Computed values

orthorhombic FeCoPdNi [Pmmm, No. 47] (under uniaxial strain of -2% in the [100] direction) was studied in DFT-PBEsol, where its cell volume per atom equals 12 Å^3/atom.
Within PET-OMat-S+D3(BJ) (machine-learned potential), HfSnS2Se2 [P3m1] (-1.5% biaxial strain in the (0001) plane) is found to have an E(ε) − E(0) of 5.348 meV per atom and an average in-plane normal stress (+ tensile, − compressive) of -2.383 GPa.